DFT results

silver antimony disulfide (Pnma) (+0.5% (010) biaxial strain) was studied in PBEsol, where its harmonic mean of the directional hole effective masses equals 1.708 m_0, its strain energy equals 0.234 meV per atom and its mean biaxial stress (tension positive) equals 0.385 GPa. Within r2SCAN, Ni8Ag (I4/mmm) is found to have a net magnetization of 0.63 μ_B/atom. Within rMS-RPBEl, NaCl-type cadmium(II) telluride (uniaxially strained by -0.8% along [001]) is found to have a DOS within ~0.2 eV of E_F of 0.459 states/eV per atom, a mean Fermi velocity ⟨v_F⟩ of 5.558 10⁵ m/s, a strain energy of 0.426 meV per atom and a σ_uniaxial (tensile > 0) of -0.541 GPa. Within PBEsol, CaEuFe4Si4 (Cmmm) (-1% (010) biaxial strain) is found to have a V/N of 14.8 A^3/atom.